Simulation summary

crystal; symmetry; theory; remark; result
Ba2Ru3O9(OH); P212121, no. 19; DFT-r2SCAN; -; net spin moment 0.19 μB/atom
YFe3Ga2; P6/mmm, no. 191; DFT-r2SCAN; -; V/N 15.5 Å3/atom
Tl2MnBr4Cl; P4/mmm; r²SCAN+U+rVV10; -; "Mn-site μ_spin magnitude (incl. SOC) 4.02 Bohr magnetons; total spin moment M_spin with spin–orbit coupling (SOC) 4.01 μB per formula unit"
ZrIrCu; Cmcm, no. 63; DFT-r2SCAN; -; ρ × λ (worst axis) 15.5 ×10⁻¹⁶ Ω m²
Y2ReB6; Pbam, no. 55; DFT-r2SCAN; -; density of states at the Fermi level with spin-orbit coupling 0.18 per eV per atom
Ta4Nb3Co6; R-3m, no. 166; DFT-r2SCAN; -; "Drude plasma energy ħΩ_p 2.06 eV; rms Fermi velocity ⟨v_F²⟩^(1/2) 1.59 ×10⁵ m/s; resistivity–mean free path product (ρλ) 20.4 ×10⁻¹⁶ Ω m²; lowest free-carrier plasma energy 1.62 eV; highest plasma frequency ωp in any direction 2.25 eV; ρλ along the most favorable axis 17.5 ×10⁻¹⁶ Ω m²"
Ca2GaSi; P21/m, no. 11; DFT-r2SCAN; -; "real part of the dielectric constant at a wavelength of 633 nm 7.6; ε2 at 633 nm 17"
NbPtSi; Pnma, no. 62; DFT-r2SCAN; metallic, and in good metals electrons carry most of the heat; "B/G ratio 2.55; longitudinal speed of sound 5.52 km s⁻¹; transverse wave speed cT 2.80 km s⁻¹; mean acoustic wave velocity 3.14 km s⁻¹; Debye temperature (ΘD) 377 K; amorphous limit of the lattice thermal conductivity 1.0 W/m-K"